harmonic transition-state theory on rev-vdW-DF2 predicts that the CH3CH2I* → C2H5* + I* step on the (0001) facet of Ru precovered with 2.9 TMM per nm² (1.02 nm² cell, tmm: trimethylenemethane) (remark: this method missed its lab check on clean surfaces' barriers) has a lg(k_fwd/s⁻¹) at 200 °C of 2.9, a lg(k_fwd/s⁻¹) at 300 °C of 4.4, a lg(k_fwd/s⁻¹) at 400 °C of 5.5, a log10 of the backward rate constant in site⁻¹ s⁻¹ at 300 °C and unit coverages of -7.6 and a log₁₀ of the reaction probability per gas-surface collision at 300 °C, without blocking by the layer of -9.1.